Calculated properties

[r2SCAN+D3(BJ)-ATM+SOC] CMo4N3Zr8 (P-3m1): DOS within ~0.4 eV of EF = 0.893 states/eV per atom
[TPSS] B7N8Sc (Pmm2): DOS within ~0.4 eV of EF = 0.091 states/eV per atom
[DFT (PBE)] C5PtSi5Sn (P3m1), +0.8% uniaxial strain along [1-100]: DOS within ~0.4 eV of EF = 0.112 states/eV per atom
[DFT (PBEsol)] lanthanum platinum antimonide (La3Pt3Sb4) (I-43d): DOS within ~0.4 eV of EF = 0.787 states/eV per atom
[rSCAN] vanadium niobium oxide (VNbO4) (P-42_1m), no spin: DOS within ~0.4 eV of EF = 0.703 states/eV per atom
[LDA (VWN)] Mn-Co-Ni compound MnCoNi2 (Pmmm): DOS within ~0.4 eV of EF = 1.375 states/eV per atom, highest spin moment of any atom = 2.597 μB
[revTPSS] W3Sb7 (Im-3m): DOS within ~0.4 eV of EF = 0.799 states/eV per atom
[PW91] Ag-In-Sn-Bi compound Ag9InSnBi (P3m1): DOS within ~0.4 eV of EF = 0.327 states/eV per atom
[RPBE] CGe5Si5Sn (Pm): DOS within ~0.4 eV of EF = 0.114 states/eV per atom
[r2SCAN+D3(BJ)] Ga2AsN3 (R3): DOS within ~0.4 eV of EF = 0.137 states/eV per atom
[LAK] Mg-Ag-Au-Zn compound Mg5AgAuZn5 (Pm), -0.5% biaxial strain in the (010) plane (remark: doubtful: the average over energy may be far from the value at the Fermi level itself, and can even change the other way): DOS within ~0.4 eV of EF = 0.291 states/eV per atom
[r2SCAN+rVV10] hafnium niobium aluminum carbide (Hf3Nb3Al2C4) (P3m1), at 8 GPa: DOS within ~0.4 eV of EF = 0.293 states/eV per atom
[DFT (r2SCAN)] CaSnCdO3 (P4mm), on the lattice of CaSnZnO3: DOS within ~0.4 eV of EF = 0.076 states/eV per atom
[DFT-LDA] Si6CGe5 (P3m1), +3% biaxial strain in the (0001) plane: DOS within ~0.4 eV of EF = 0.078 states/eV per atom
[DFT (PBE)] Ag-In compound Ag2In (Pmm2), +2.4% biaxial strain in the (100) plane, other dimensions held: DOS within ~0.4 eV of EF = 0.312 states/eV per atom, average in-plane stress (tensile positive) = 2.849 GPa
[DFT (r2SCAN)] tin zinc sulfide (SnZnS2) (P4/mmm): DOS within ~0.4 eV of EF = 0.245 states/eV per atom
[DFT (PBEsol)] CCr2Mo4N5 (P3m1): DOS within ~0.4 eV of EF = 0.542 states/eV per atom
[DFT (PBE)] Ta3WSi8 (Immm): DOS within ~0.4 eV of EF = 0.251 states/eV per atom
[DFT (PBEsol)] tungsten titanium ruthenium oxide (W2TiRuO8) (P2/m), +3% biaxial strain in the (001) plane, other dimensions held: DOS within ~0.4 eV of EF = 0.473 states/eV per atom, strain energy per atom = 30.66 meV atom⁻¹, average in-plane stress (tensile positive) = 13.88 GPa
[r2SCAN+rVV10] BaVO2S (Pmm2), spins alternating (001) planes: DOS within ~0.4 eV of EF = 0.277 states/eV per atom, highest spin moment of any atom = 0.994 μB
[DFT (PBEsol)] CGe2Si (Pmm2): DOS within ~0.4 eV of EF = 0.147 states/eV per atom
[DFT (PBE)] cubic CoSe2 (Pa-3): DOS within ~0.4 eV of EF = 0.720 states/eV per atom
[DFT (PBE)] zirconium aluminum carbide (Zr2Al3C4) (P6_3/mmc), -1% uniaxial strain along [11-20]: DOS within ~0.4 eV of EF = 0.111 states/eV per atom, strain energy per atom = 1.419 meV atom⁻¹, uniaxial stress σ (positive in tension) = -3.636 GPa
[DFT (r2SCAN)] manganese iron arsenide (MnFeAs) (P4/nmm): DOS within ~0.4 eV of EF = 0.771 states/eV per atom, highest spin moment of any atom = 3.470 μB [observed: ordered moment 3.6 μB (for Mn, neutron diffraction)]